{"compound": "intermetallic V₂MoAl", "space_group": "P4₂/mmc", "method": "LAK", "enthalpy of formation [eV atom⁻¹]": -0.21}
{"compound": "intermetallic PdNiAu₆", "space_group": "I4/mmm", "method": "DFT (r2SCAN)", "remark": "doubtful: it includes the strain energy of another functional's geometry", "enthalpy of formation [eV atom⁻¹]": 0.04}
{"compound": "intermetallic Ru₉Pt", "space_group": "P6̄m2", "method": "SevenNet-0 (machine-learned potential)", "enthalpy of formation [eV atom⁻¹]": 0.04}
{"compound": "GaSb", "space_group": "Fm-3m", "method": "RPA@r2SCAN", "enthalpy of formation [eV atom⁻¹]": 0.04, "experiment": "GaSb (F-43m): formation enthalpy = -43.9 kJ/mol (298 K)"}
{"compound": "intermetallic Fe₂Pt₂Ni₅", "space_group": "C2/m", "method": "DFT (r2SCAN)", "remark": "doubtful: it includes the strain energy of another functional's geometry", "enthalpy of formation [eV atom⁻¹]": -0.08}
{"compound": "TaVSSe₃", "space_group": "P3m1", "method": "TM", "remark": "doubtful: it includes the strain energy of another functional's geometry", "enthalpy of formation [eV atom⁻¹]": -0.86}
{"compound": "NbRu4Al3", "space_group": "Cmmm", "method": "DFT (r2SCAN)", "enthalpy of formation [eV atom⁻¹]": -0.76}
{"compound": "Ti₈SiC₃", "space_group": "R3̄m", "method": "PET-OMat-S (machine-learned potential)", "enthalpy of formation [eV atom⁻¹]": -0.44}
{"compound": "Ga2ZnN", "space_group": "Cmcm", "method": "BEEF-vdW", "remark": "doubtful: it includes the strain energy of another functional's geometry", "enthalpy of formation [eV atom⁻¹]": 0.23}
{"compound": "stannite Ag₂ZnSiSe₄", "method": "SevenNet-0 (machine-learned potential)", "enthalpy of formation [eV atom⁻¹]": -0.37}
{"compound": "Pb2BiNbO6", "space_group": "C2/m", "method": "MACE-MPA-0 (machine-learned potential)", "enthalpy of formation [eV atom⁻¹]": -1.79}
{"compound": "Zr₆GeSb₂", "space_group": "P6̄2c", "method": "DFT (LDA)", "remark": "doubtful: it includes the strain energy of another functional's geometry", "enthalpy of formation [eV atom⁻¹]": -0.66}
{"compound": "Cd₂Hg₂SSe₃", "space_group": "P3m1", "method": "DFT (r2SCAN)", "enthalpy of formation [eV atom⁻¹]": -0.48}
{"compound": "Mg4HgTe5", "space_group": "R-3m", "method": "DFT (PBEsol)", "enthalpy of formation [eV atom⁻¹]": -0.64}
{"compound": "BaScAuSe₃ (barium scandium gold selenide)", "space_group": "P2₁/m", "method": "MS1", "remark": "doubtful: it includes the strain energy of another functional's geometry", "enthalpy of formation [eV atom⁻¹]": -1.50}
{"compound": "LiICl₂", "space_group": "P6₃/mmc", "method": "DFT (PBEsol)", "enthalpy of formation [eV atom⁻¹]": -1.07}
{"compound": "Ga4Al3Sb3As4", "space_group": "Imm2", "method": "SevenNet-0 (machine-learned potential)", "enthalpy of formation [eV atom⁻¹]": -0.29}
{"compound": "V2Se3", "space_group": "R-3", "method": "MS-PBEl", "remark": "doubtful: it includes the strain energy of another functional's geometry", "enthalpy of formation [eV atom⁻¹]": -0.69}
{"compound": "Ta5Ag3", "space_group": "C2/m", "method": "DFT (PBEsol)", "enthalpy of formation [eV atom⁻¹]": 0.37}
{"compound": "Cd₂Mg₂SeTe₃", "space_group": "P3m1", "method": "DFT (PBEsol)", "enthalpy of formation [eV atom⁻¹]": -0.67}
{"compound": "SrLa2SnO6", "space_group": "R-3", "method": "WC", "enthalpy of formation [eV atom⁻¹]": -2.96}
{"compound": "Fe₄Sn₅Si₃ (iron tin silicide)", "space_group": "C2", "method": "DFT (r2SCAN)", "remark": "doubtful: it includes the strain energy of another functional's geometry", "enthalpy of formation [eV atom⁻¹]": 0.28}
{"compound": "intermetallic Zr₄CrMn₃", "space_group": "P4/mmm", "method": "DFT (PBEsol)", "remark": "doubtful", "enthalpy of formation [eV atom⁻¹]": 0.02}
{"compound": "intermetallic FeNi₈Ag₂", "space_group": "C2/m", "method": "DFT (PBEsol)", "enthalpy of formation [eV atom⁻¹]": 0.11}